Calculated properties

- gaseous CoS⁺, quintet, cation of: cobalt monosulfide: PBE0-D3(BJ)//ωB97X-D3(BJ) (remark: the singlet is spin-contaminated, so the true gap may differ much) electronic energy of the singlet relative to the quintet 0.58 eV